{"formula": "Cl₃Cs₂IPb", "sg": "I4mm", "xc": "r2SCAN+rVV10 shifted to the HSE06 gap", "refractive index at long wavelengths": 1.85, "electronic permittivity": 3.41, "refractive index at 589 nm": 1.92, "birefringence at long wavelengths": 0.027, "birefringence at 589 nm": 0.019, "Abbe number": 15}
{"formula": "H₂I₄LaNd", "sg": "P6̄m2", "xc": "r2SCAN+rVV10", "remark": "4f levels left out", "energy above hull [meV/atom]": 3, "density [g/cm³]": 5.64, "formation energy with spin-orbit coupling [eV/atom]": -1.460}
{"formula": "CaHg₂ intermetallic", "sg": "P6/mmm", "xc": "DFT-r2SCAN", "permittivity at 633 nm (ε1)": -14, "permittivity at 633 nm (ε2)": 17}
{"formula": "V₃CrAl intermetallic", "sg": "C2/m", "xc": "DFT-r2SCAN", "nearest neighbours (V–Cr) [Å]": 2.48, "nearest neighbours (V–V) [Å]": 2.53, "nearest neighbours (Cr–Al) [Å]": 2.67}
{"formula": "Rb₂ReF₆ (rubidium rhenium fluoride)", "sg": "P3̄m1", "xc": "r2SCAN shifted to the HSE06 gap", "refractive index at 589 nm (across c)": 1.55, "refractive index at 589 nm (along c)": 1.52}
{"formula": "LaMgPt₂P₂ (lanthanum magnesium platinum phosphide)", "sg": "P3̄m1", "xc": "DFT-r2SCAN", "permittivity at 633 nm (ε1)": 1.8, "permittivity at 633 nm (ε2)": 11}
{"formula": "La₄RhInGe₄ (lanthanum rhodium indium germanide)", "sg": "C2/m", "xc": "DFT-r2SCAN", "plasma frequency [eV]": 1.59, "rms Fermi velocity [×10⁵ m/s]": 2.10, "resistivity times mean free path [×10⁻¹⁶ Ω m²]": 44.4, "lowest plasma frequency [eV]": 1.22, "highest plasma frequency [eV]": 1.76, "resistivity times mean free path along best axis [×10⁻¹⁶ Ω m²]": 37.0}
{"formula": "In₅Bi₃ intermetallic", "sg": "I4/mcm", "xc": "r2SCAN+rVV10", "states at Fermi level with spin-orbit coupling [per eV per atom]": 0.42}